crystal; space group; system; method; remark; result
VNbBaO₆; Pmc2₁; -; HSE06; -; "calculated minimum direct band gap 3.51 eV; calculated E_gap with SO coupling 3.01 eV"
BiSr₃N; P6₃/mmc; -; r2SCAN+rVV10; -; formation energy from the elements -1.09 eV atom⁻¹
PbGe₃O₈; Cmmm; -; HSE06; -; "calculated minimum direct band gap 2.20 eV; calculated E_gap with SO coupling 2.22 eV"
PdSeS; P2₁2₁2₁; temperature: 300; derived from AMSET without the carriers' screening of phonons (r2SCAN's bands fitted to HSE06's, with spin-orbit coupling), and from the phonons' Boltzmann equation (r2SCAN+rVV10); -; peak dimensionless figure of merit for electron carriers at 300 K with the calculated phonon thermal conductivity κ_ph 0.09
RhSc₂N; P4mm; -; PBEsol; -; "calculated density 6.23 g/cm3; E_hull (compound itself excluded from the hull) 62 meV per atom; density of states at the Fermi energy 0.21 per eV per atom"
HgSnF6; R-3; -; HSE06 with spin-orbit coupling where it matters; -; electron effective mass m* 0.53 m_0
(11-21)-oriented Os₃Sc₃Ge₂B surface; P-62m; -; r2SCAN; -; surface energy per unit area 2.12 J/m2
Re₃MoB₄; P3m1; -; r2SCAN; -; "G 209 GPa; elastic modulus (E) 521 GPa"
ScCrB₂O₆; R-3; temperature: 300; Boltzmann equation in r2SCAN; without scattering by spins; "isotropic average of the lattice thermal conductivity tensor at 300 K (Boltzmann transport, r2SCAN meta-GGA) 24.38 W/m·K; worst-direction phonon thermal conductivity k_ph at 300 K (Boltzmann transport, r2SCAN) 20.79 W/m·K; lattice thermal conductivity anisotropy ratio κ_max/κ_min at 300 K (BTE, r2SCAN) 1.26"
BeSiS₃; C222₁; -; r2SCAN+rVV10; -; net magnetic moment μ 0.00 μ_B/atom
LiNb2O4; Pnnm; -; r2SCAN; -; mean atomic volume 11.2 Å³/atom
hexagonal SnFe₃; -; double counting: fixed, bands: r2scan, kelvin: 600, wavelength: 5000; r2SCAN+DMFT at 600 K with a fixed double counting, paramagnetic, from the conductivity under 0.5 eV; -; plasma energy from the DMFT conductivity integrated up to 0.5 eV 3.99 eV
Sc8N7; Fm-3m; -; r2SCAN; -; mean atomic volume 12.2 Å³/atom
LiK₂Si₄As₅Te₂; Cmc2₁; -; r2SCAN; -; bulk modulus B_0 33 GPa
Rh₃Ti₄; R-3; -; r2SCAN; -; "calculated density 8.01 g/cm3; E_hull (compound itself excluded from the hull) 37 meV per atom; cohesion energy 5.72 eV atom⁻¹; density of states at the Fermi energy 0.90 per eV per atom"
Zn3WN4; P-43m; -; r2SCAN; -; mean atomic volume 12.1 Å³/atom